Simulation summary

La-doped polar orthorhombic HfO2 (Pca2₁) with La on 12.5% of cation sites and charge-compensating vacancies on 3.12% of O sites, (001)-oriented film at -2% biaxial strain, single Hf28La4O62 special quasirandom structure by r2SCAN+rVV10 (remark: the polar phase is strongly distorted) → volume per cation site 33.64 Å³, mean polar displacement of the anions from their fluorite sites 0.181 Å, mean in-plane stress (positive if tensile) -8.1 GPa
Pca2₁ ZrO2 with 6.25% Ge on the cation sites, (001)-oriented film at -3% biaxial strain, single Zr30Ge2O64 special quasirandom structure by r2SCAN+rVV10 → volume per cation site 32.46 Å³, mean polar displacement of the anions from their fluorite sites 0.273 Å, mean in-plane stress (positive if tensile) -13.7 GPa
Gd-doped polar orthorhombic Hf0.5Zr0.5O2 (Pca2₁) with Gd on 6.25% of cation sites and charge-compensating vacancies on 1.56% of O sites, biaxially strained (-2%) (001) film, single Hf15Zr15Gd2O63 SQS, coherent polarization reversal, O-crossing path through Pbcm (cation planes traversed) by r2SCAN+rVV10 (remark: 4f levels left out) → volume per cation site (at the transition state) 32.79 Å³, calculated band gap (at the transition state) 3.76 eV
vacancy-compensated Al-doped ZrO2 (monoclinic, P21/c) with 6.25% Al on cation sites and 1.56% vacancies on O sites, +3% biaxial strain relative to the polar phase's (001) plane, lowest-energy orientation for this phase, one Zr30Al2O63 SQS cell by r2SCAN+rVV10 → volume per cation site 35.39 Å³, mean in-plane stress (positive if tensile) 4.0 GPa